Simulation summary

We ran optB86b-vdW on TaNb2Ni2Al7 (space group Cm, #8) (remark: doubtful: it includes the strain energy of another functional's geometry) and found that its formation enthalpy is -0.3 eV per atom.